Computed values

Q: What does PBEsol on rescaled r²SCAN geometries give for Ar trapped at a vacancy of Ti in TiSi2 (Cmcm) (Ar with 10 Si and 2 Ti neighbors) (remark: not checked against measurements; the lowest interstitial has a host atom off its site, which may take a high barrier to reach; the small cell strains the interstitial, raising its energy)?
A: The Eb of interstitial Ar to the vacancy (no ZPE, Eb > 0 for attraction) is 4.60 eV and the energy released when the vacancy captures an interstitial Ar atom (positive if exothermic, with r²SCAN zero-point correction) is 4.60 eV.

Q: What does PBEsol on rescaled r²SCAN geometries give for Ar trapped at a vacancy of W in WN (Pm-3m) (Ar environment: 3 W + 7 N, off-lattice host N) (remark: not checked against measurements; the lowest interstitial has a host atom off its site, which may take a high barrier to reach; in the undisturbed crystal it would dissolve less, bind to vacancies much more strongly and perhaps move faster; the small cell strains the interstitial, raising its energy)?
A: The Eb of interstitial Ar to the vacancy (no ZPE, Eb > 0 for attraction) is 5.70 eV and the energy released when the vacancy captures an interstitial Ar atom (positive if exothermic, with r²SCAN zero-point correction) is 5.70 eV.

Q: What does r2SCAN give for Ar trapped at a vacancy of Ti in TiC (Fm-3m) (Ar environment: 5 Ti + 9 C, off-lattice host C) (remark: not checked against measurements; the lowest interstitial has a host atom off its site, which may take a high barrier to reach; the lone vacancy reconstructs, with host C displaced off the lattice sites)?
A: The Eb of interstitial Ar to the vacancy (no ZPE, Eb > 0 for attraction) is 4.66 eV and the E_bind(Ar_i–vacancy) incl. ZPE (attraction positive) is 4.66 eV.

Q: What does r²SCAN+rVV10 on rescaled r²SCAN geometries give for Ar trapped at a vacancy of Co in CoSi2 (Fm-3m) (Ar coordinated by 8 Si) (remark: not checked against measurements)?
A: The Eb of interstitial Ar to the vacancy (no ZPE, Eb > 0 for attraction) is 1.63 eV and the energy released when the vacancy captures an interstitial Ar atom (positive if exothermic, with r²SCAN zero-point correction) is 1.62 eV.